compound	space group	functional	electronic DOS at the Fermi energy [per eV per atom]
HfTiSbAs	P63mc	r²SCAN	0.32